ωB97X-D3(BJ) gives the gas-phase abstraction Cu(iPr-amd) + H → Cu(CH3CH(CH3)NC(CH3)NC(CH3)CH3) + H2 (iPr-amd: N,N'-diisopropylacetamidinate) a C-H distance (reacting bond in the first reactant) of 1.11 Å, a C-H Mayer bond order (reacting bond in the first reactant) of 0.90, a Hirshfeld charge on the Cu in the first reactant of 0.36 e and a Hirshfeld charge on the C at the reaction site in the first reactant of -0.01 e.

ωB97M-V//ωB97X-D3(BJ) predicts that the gas-phase ion-pair formation e⁻ + SH(OEt) → S(OEt)⁺ + H⁻ + e⁻ (remark: not checked against measurements) has a thermochemical threshold energy at 0 K of 11.15 eV.